Calculations on Sc on Al's site next to Zr on Al's site in wurtzite AlN (space group P63mc) (charge -1, spin 1, about Cs symmetry, nucleus: Sc with 4 N at 2.07 to 2.13 Å, part of the defect, 2.79 Å from the atom with the most spin) with PBEsol on HSE06 geometries (remark: not checked against measurements) yield a quadrupole coupling eQVzz/h of ⁴⁵Sc of -13.6 MHz.